Simulation summary

- an N vacancy with added H and F near the interface of Al2O3 on GaN(0001), 1.5 Å into the GaN from interface 1, the Ga face, (0001), of GaN against Al2O3: DFT-r2SCAN (remark: one site in one model; shallow levels aren't counted; its depth differs with its charge) stable charge state q at EF = EV (GaN) 3 e, stable charge q at the GaN conduction-band edge Fermi level position -1 e
- near-interface N dangling bond back-bonded to two Si for Si3N4 on polar GaN faces, amorphous Si3N4 on GaN(000-1) (N face), interface no. 2, 2.5 Å from the interface into the Si3N4: DFT-r2SCAN (remark: one site in one model; shallow levels aren't counted) stable charge state q at EF = EV (GaN) 1 e, stable charge q at the GaN conduction-band edge Fermi level position -1 e